With r2SCAN+rVV10, we obtain for the rubidium indium zirconium bromide RbInZrBr6 (#163) a mean Bader basin volume V_Bader of Rb of 29.3 Å^3, a mean Bader basin volume V_Bader of In of 31.6 Å^3, a mean Bader basin volume V_Bader of Zr of 12.8 Å^3 and a mean Bader basin volume V_Bader of Br of 41.6 Å^3.